Simulation summary

crystal & symmetry & system & theory & remark & top optical phonon [cm⁻¹] \\
\hline
HfTiO4 & I-4m2 & at 5 GPa & PBEsol & without LO-TO splitting & 709 \\